Computed values

Calculations on neutral antisite Ge on the Si sublattice (GeSi) in ordered LaNiGe₀.₅Si₀.₅ (#99) (24-atom supercell) with HSE12 yield an electronic DOS in a window of about ±0.4 eV centered on the Fermi energy of 0.457 states/eV per atom.
With r²SCAN, we obtain for Zr2TiRh3 (Immm) an electronic DOS in a window of about ±0.4 eV centered on the Fermi energy of 0.513 states/eV per atom.
With GGA-PBEsol, we obtain for W substituting for vanadium (W_V) in Ru₄VSc₃ (#166) (1-in-4 replacement) an electronic DOS in a window of about ±0.4 eV centered on the Fermi energy of 0.577 states/eV per atom.
With r²SCAN, we obtain for Co substituting for Ir (CoIr) (site 1 of 2) in Ir₂Si (#62) (1-in-16 replacement) an electronic DOS in a window of about ±0.4 eV centered on the Fermi energy of 0.481 states/eV per atom.
Calculations on a neutral Te vacancy in La4SbAs2Te (P2/m) (32-atom cell) with HSE06 yield an electronic DOS in a window of about ±0.4 eV centered on the Fermi energy of 0.343 states/eV per atom.
Calculations on MoZrGe (#62) with WC yield an electronic DOS in a window of about ±0.4 eV centered on the Fermi energy of 0.497 states/eV per atom.
With HSE06, we obtain for neutral antisite Nb on the Al sublattice (NbAl) in Al₂Nb₂Ti₃C₃ (#166) (40-atom supercell) an electronic DOS in a window of about ±0.4 eV centered on the Fermi energy of 0.320 states/eV per atom.
Calculations on a neutral O interstitial defect (Oᵢ) in Rh₆MnSc (#47) (32-atom supercell) with r²SCAN+rVV10 yield an electronic DOS in a window of about ±0.4 eV centered on the Fermi energy of 0.948 states/eV per atom, a net spin magnetization integrated over the cell of 0.001 μ_B and a maximum site-projected spin moment of 3.815 μ_B.
With HSE06, we obtain for a neutral vacant Zr site (VZr) (site 3 of 3) in Zr₅YN₆ (#12) (36-atom supercell) an electronic DOS in a window of about ±0.4 eV centered on the Fermi energy of 0.201 states/eV per atom.
With BEEF-vdW, we obtain for In substituting for Ag (InAg) in Ag₂PtY (#139) (1-in-18 replacement) an electronic DOS in a window of about ±0.4 eV centered on the Fermi energy of 0.317 states/eV per atom.
With r²SCAN+rVV10, we obtain for Sc₃GeTe₂ (#15) an electronic DOS in a window of about ±0.4 eV centered on the Fermi energy of 0.383 states/eV per atom.
Calculations on Mg substituting for In (MgIn) in Ga₂InLa₄ (#166) (1-in-4 replacement) with LDA yield an electronic DOS in a window of about ±0.4 eV centered on the Fermi energy of 0.949 states/eV per atom.
With r²SCAN, we obtain for a neutral O interstitial defect (Oᵢ) in Ti₃SiN₂ (#194) (48-atom supercell) an electronic DOS in a window of about ±0.4 eV centered on the Fermi energy of 0.372 states/eV per atom.
Calculations on neutral antisite In on the Sc sublattice (InSc) (8-fold site) in Ga₂InRuSc₄ (#166) (32-atom supercell) with HSE06 yield an electronic DOS in a window of about ±0.4 eV centered on the Fermi energy of 0.349 states/eV per atom.
With HSE06, we obtain for a neutral Ag vacancy (site 1 of 6) in Ag6Al5 (Cm) (33-atom cell) an electronic DOS in a window of about ±0.4 eV centered on the Fermi energy of 0.273 states/eV per atom.
Calculations on a neutral Se vacancy (6-fold site) in MgY3Sc3Se8 (R-3m) (30-atom cell) with BEEF-vdW yield an electronic DOS in a window of about ±0.4 eV centered on the Fermi energy of 0.356 states/eV per atom.